First-principles data

## orthorhombic AuRh₂Y₅ (Fmmm), point defect Au_Y⁰ (4-fold site), 32-atom cell, chemical potentials of the pure elements
r2SCAN meta-GGA results
defect formation energy: -0.89 eV

## hexagonal BaGe₄Pd₆ (P6̄m2), point defect Geᵢ⁰, 33-atom cell, chemical potentials of the pure elements
r2SCAN meta-GGA results
defect formation energy: 2.65 eV

## trigonal Cl₆GeKV (P312), point defect Clᵢ⁰, 27-atom cell, chemical potentials of the pure elements
DFT (PBEsol) results
defect formation energy: -0.50 eV

## cubic Rh₇Ti (Fm3̄m), point defect V_Ti⁰, Ti-rich environment, 32 atoms per supercell
SevenNet-0 (machine-learned potential) results
defect formation energy: 3.70 eV

## tetragonal Nb₆WZn (I4/mmm), point defect V_W⁰, 32-atom cell, chemical potentials of the pure elements
vdW-DF results
remark: doubtful: it includes the strain energy of another functional's geometry
defect formation energy: 1.78 eV

## Li2SnF6 (P42/mnm), neutral F vacancy (site 1 of 2), 36-atom cell, from the pure elements
r2SCAN meta-GGA results
defect formation energy: 5.01 eV

## MgHg3Te4 (Pmn21), neutral Mg vacancy, 32-atom cell, from the pure elements
DFT (PBEsol) results
defect formation energy: 2.85 eV

## C15 ScAl2 (Fd-3m), neutral C interstitial, 24-atom cell, Sc-rich
MACE-MPA-0 (machine-learned potential) results
defect formation energy: 1.42 eV

## triclinic Al₃CaGe (P1), point defect V_Al⁰ (site 1 of 3), 25-atom cell, chemical potentials of the pure elements
optB88-vdW results
remark: doubtful: it includes the strain energy of another functional's geometry
defect formation energy: -0.20 eV

## cubic NbNiSn (F4̄3m), point defect V_Nb⁰, 24-atom cell, chemical potentials of the pure elements
HSE06 hybrid DFT results
remark: doubtful: it includes the strain energy of another functional's geometry
defect formation energy: -1.22 eV

## trigonal Cd₂SSe₃Zn₂ (P3m1), point defect V_Zn⁰ (next to 4 Se), 32-atom cell, chemical potentials of the pure elements
r2SCAN meta-GGA results
defect formation energy: 3.77 eV

## rhombohedral Mg₂O₆SbSc (R3), point defect Scᵢ⁰, 40-atom cell, chemical potentials of the pure elements
SevenNet-l3i5 (machine-learned potential) results
defect formation energy: 0.18 eV

## monoclinic HgO (C2/c), point defect Hᵢ⁰, Hg-rich environment, 36 atoms per supercell
DFT-LDA results
remark: doubtful: it includes the strain energy of another functional's geometry
defect formation energy: -0.56 eV

## BiI (P-1), neutral I vacancy (site 3 of 4), 32-atom cell, Bi-rich
r²SCAN+rVV10 results
defect formation energy: 1.29 eV

## trigonal HfSe₆TaTi (P3m1), point defect Taᵢ⁰, 36-atom cell, chemical potentials of the pure elements
r²SCAN-L results
remark: doubtful: it includes the strain energy of another functional's geometry
defect formation energy: -0.37 eV

## trigonal Se₂TaTe₂W (P3m1), point defect V_Ta⁰ (next to 6 Se), 36-atom cell, chemical potentials of the pure elements
r²SCAN+rVV10 results
remark: doubtful: a reported test of magnetic order or of stability may not show what is said of it
defect formation energy: 3.95 eV

## tetragonal ordered Ge₀.₃Si₀.₇ (I4̄m2), point defect V_Si⁰ (site 4 of 4), Si-rich environment, 50 atoms per supercell
DFT-LDA results
remark: doubtful: it includes the strain energy of another functional's geometry
defect formation energy: 3.14 eV

## orthorhombic Al₂Ga₃InP₆ (Pmm2), point defect V_P⁰ (site 6 of 6), 24-atom cell, chemical potentials of the pure elements
WC results
remark: doubtful: it includes the strain energy of another functional's geometry
defect formation energy: 3.30 eV

## Ba2CdSb2 (Cmc21), neutral Ba interstitial, 30-atom cell, from the pure elements
r2SCAN meta-GGA results
defect formation energy: 1.16 eV

## trigonal Ba₃MnO₉Ti₂ (P3̄m1), point defect V_O⁰ (next to 1 Mn and 1 Ti), 30-atom cell, chemical potentials of the pure elements
r²SCAN+rVV10 results
remark: doubtful: it includes the strain energy of another functional's geometry
defect formation energy: 3.34 eV

## tetragonal CsCuNa₂S₂ (I4mm), point defect V_Cu⁰, 30-atom cell, chemical potentials of the pure elements
MACE-MPA-0 (machine-learned potential) results
defect formation energy: 0.69 eV

## tetragonal AlZn (P4/nmm), point defect V_Zn⁰, Zn-rich environment, 32 atoms per supercell
MACE-MPA-0 (machine-learned potential) results
defect formation energy: 0.31 eV

## orthorhombic ordered MgS₀.₂₅Te₀.₇₅ (Pmm2), point defect V_Te⁰ (site 1 of 2), 32-atom cell, chemical potentials of the pure elements
DFT-LDA results
defect formation energy: 3.40 eV

## monoclinic HfSSe₃Zr (P2/m), point defect V_Se⁰ (site 3 of 3), 24-atom cell, chemical potentials of the pure elements
HSE06+D3(BJ) results
remark: doubtful: it includes the strain energy of another functional's geometry
defect formation energy: 4.30 eV

## rhombohedral S₆TeZn₇ (R3m), point defect V_Zn⁰ (site 6 of 7), 42-atom cell, chemical potentials of the pure elements
r2SCAN meta-GGA results
defect formation energy: 2.80 eV

## cubic F₆GaY (Fm3̄m), point defect V_Ga⁰, 32-atom cell, chemical potentials of the pure elements
HSE06 hybrid DFT results
remark: doubtful: it includes the strain energy of another functional's geometry
defect formation energy: 18.22 eV

## In4Al2N5As (Cm), neutral In-on-Al antisite (3-fold site), 36-atom cell, from the pure elements
DFT (PBEsol) results
defect formation energy: 2.18 eV

## Ta2Pt9Al (P4/mmm), neutral Ta vacancy, 24-atom cell, from the pure elements
WC results
remark: doubtful: it includes the strain energy of another functional's geometry
defect formation energy: 2.31 eV

## rhombohedral Co₃Sn₄ (R3̄m), point defect V_Co⁰ (next to 1 Co and 7 Sn), Sn-rich environment, 28 atoms per supercell
r2SCAN meta-GGA results
defect formation energy: -0.39 eV

## orthorhombic Mg₂Pt₅Sb (Pbam), point defect V_Pt⁰ (site 2 of 3), 32-atom cell, chemical potentials of the pure elements
DFT-LDA results
remark: doubtful: it includes the strain energy of another functional's geometry
defect formation energy: 1.32 eV

## trigonal Mo₃S₆Se₂V (P3m1), point defect Vac_S⁰ (site 3 of 6), 36-atom cell, chemical potentials of the pure elements
r²SCAN+D3(BJ) results
defect formation energy: 3.43 eV

## monoclinic C₅HfNb₂Ta₂ (C2/m), point defect Hf_Ta⁰, 30-atom cell, chemical potentials of the pure elements
r2SCAN meta-GGA results
defect formation energy: -0.85 eV